First-principles data

With transition-state theory on ωB97M-V//r2SCAN+rVV10, we obtain for the reaction [CH3O3S]* + Ru(tmm)(CO)3 → [CH3O3S]Ru(tmm)(CO)2* + CO (Ru(tmm)(CO)3 = tricarbonyl(trimethylenemethane)ruthenium) at a full inhibitor layer of methanesulfonic acid (bound by MeSO3H + OH* → CH3SO3* + H2O; 3.4 per nm²) on amorphous SiO2 film surface with an areal OH density of 4.1/nm² (at a gas pressure of 10 Pa, in a 1.45 nm² simulation cell) (remark: not checked against measurements; from a constrained structure, not a true saddle; one patch of a glass that a learned potential made; the slab has a lower form; with estimated vibrations) a log10 of the net rate per site in s⁻¹ at 150 °C, for this reaction in the absence of competing ones of -21.0, a log10 of the net rate per site in s⁻¹ at 250 °C, for this reaction in the absence of competing ones of -17.4 and a log10 of the net rate per site in s⁻¹ at 350 °C, for this reaction in the absence of competing ones of -14.8.